{"formula": "Y3Sc2InN6", "sg": "P4mm", "case": "neutral Y vacancy (site 2 of 3), 48-atom cell", "xc": "HSE06", "remark": "doubtful", "total spin moment ms of the cell [μ_B]": 1}
{"formula": "CsClF2", "sg": "Pnnm", "xc": "r2SCAN+D3(BJ)-ATM", "remark": "doubtful: it relaxed to a cell whose proportions differ from the given one's by over 8%", "theoretical bandgap energy [eV]": 4.3}
{"formula": "ytterbium dialuminide", "sg": "Fd-3m", "case": "Si incorporated on the Al sublattice (Si(Al)), 1 in 16", "xc": "r2SCAN+rVV10", "energy of substitution [eV]": -0.1}
{"formula": "NiHfGe(010) surface", "sg": "Pnma", "case": "3.8 Å film", "xc": "LDA", "theoretical bandgap energy [eV]": 0.0}
{"formula": "Pt3ZrCa2Ge4", "sg": "P-4m2", "xc": "TPSS", "remark": "doubtful: it includes the strain energy of another functional's geometry", "enthalpy of formation [eV atom⁻¹]": -0.8}
{"formula": "ordered Ga0.875Al0.125P0.5As0.5", "sg": "R3m", "case": "Cd incorporated on the Ga sublattice (Cd(Ga)) (site 2 of 7), 14.3% Cd", "xc": "LDA", "remark": "doubtful: the k-mesh, or the interpolation on it, may be too coarse", "total spin moment ms of the cell [μ_B]": 0.000, "maximum site-projected spin moment [μ_B]": 0.000}
{"formula": "ordered Zr1.25Ti0.75N", "sg": "Pmm2", "case": "neutral antisite Ti on the Zr sublattice (Ti(Zr)) (site 3 of 4), 36-atom cell", "xc": "r2SCAN", "density of electronic states g(E) within roughly 0.4 eV on either side of the Fermi level [states/eV per atom]": 0.502}
{"formula": "FeRhSe2", "sg": "P-4m2", "case": "sheet, 2 layers", "xc": "r2SCAN+D3(BJ)", "mean nearest-neighbour (NN) spacing [Å]": 2.359, "thickness between the outermost atoms [Å]": 8.158, "mean layer spacing [Å]": 5.351}